First-principles data

| compound | symmetry | theory | remark | energy of mixing from Ga3AlNP3 and In3AlNP3 in the R3m structure [meV/atom] |
|---|---|---|---|---|
| InGa5Al2N2P6 | Cm | GFN1-xTB (tight binding) | doubtful: it includes the strain energy of another functional's geometry | -23.49 |